Within r2SCAN meta-GGA, orthorhombic O5 Sc2 Sr2 (Pbam) is found to have a lattice thermal conductivity along a at 300 K by the Boltzmann equation in r2SCAN of 2.66 W/(m K), a lattice thermal conductivity along b at 300 K by the Boltzmann equation in r2SCAN of 2.36 W/(m K), a lattice thermal conductivity along c at 300 K by the Boltzmann equation in r2SCAN of 2.70 W/(m K), a free path beyond which half of the heat is carried at 300 K by the Boltzmann equation in r2SCAN of 4.9 nm, a mean lattice thermal conductivity with one isotope of each element at 300 K by the Boltzmann equation in r2SCAN of 2.58 W/(m K) and a share of the heat-carrying phonons' scattering that is by four-phonon collisions at 300 K by the Boltzmann equation in r2SCAN of 11.9 %.
Within r²SCAN+rVV10, orthorhombic As1 In1 Se1 (Pnma) is found to have a lattice thermal conductivity along a at 300 K by the Boltzmann equation in r2SCAN of 4.21 W/(m K), a lattice thermal conductivity along b at 300 K by the Boltzmann equation in r2SCAN of 10.88 W/(m K), a lattice thermal conductivity along c at 300 K by the Boltzmann equation in r2SCAN of 0.95 W/(m K), a free path beyond which half of the heat is carried at 300 K by the Boltzmann equation in r2SCAN of 49.0 nm, a mean lattice thermal conductivity with one isotope of each element at 300 K by the Boltzmann equation in r2SCAN of 5.38 W/(m K) and a share of the heat-carrying phonons' scattering that is by four-phonon collisions at 300 K by the Boltzmann equation in r2SCAN of 9.6 %.